Computed values

K2MnO4 (Fd-3m) / r2SCAN+U / calculated bandgap: 0.42 eV
Sr₄HgSn₂ (#166) / DFT (r2SCAN) / magnetic moment per atom: 0.00 μ_B/atom
Sr₃(CN₂)NCl (#156) / DFT (r2SCAN) / volume: 20.4 Å^3/atom
Th₄Ni₃Ir (#11), no spin / DFT (r2SCAN) / ρ: 12.21 g/cc / density of states at the Fermi level: 0.799 per eV per atom
MoOBr2 (Immm) / r2SCAN+U+rVV10 / volume: 22.7 Å^3/atom
RbGd₂F₇ (#63) / DFT (PBE) / volume: 16.1 Å^3/atom
Rb₂NaHoF₆ (#225) / r2SCAN+rVV10 / ρ: 4.71 g/cc
AgTaCl₇ (#12) / r2SCAN+rVV10 / ρ: 3.80 g/cc / decomposition energy (negative if stable): 23 meV/atom / cohesive energy Ec: 3.57 eV atom⁻¹
CrVO4-type titanium orthosilicate / DFT (r2SCAN) / ΔHf: -3.03 eV atom⁻¹
Li2FeO3 (Fdd2) / r2SCAN+U / volume: 8.5 Å^3/atom
Mo₃N₂ (#139) / DFT (PBE) / magnetic moment per atom: 0.00 μ_B/atom
CsHgSb (#194) / HSEsol / calculated bandgap: 0.00 eV
PdS₆Br₂ (#2) / HSE06 with spin-orbit coupling / calculated bandgap: 2.01 eV
Cs₃Sb₂I₃Br₆ (#156) / r2SCAN+rVV10 / ρ: 4.50 g/cc / decomposition energy (negative if stable): 6 meV/atom / cohesive energy Ec: 2.75 eV atom⁻¹
Ga₂SO₂(SO₄)₂F₂ (#1) / r2SCAN+rVV10 / magnetic moment per atom: 0.00 μ_B/atom
BaRh₃O₆ (#63) / PBEsol, fully quasi-harmonic / direction-averaged CLTE (PBEsol, full QHA, T = 300 K): 6.1 ppm/K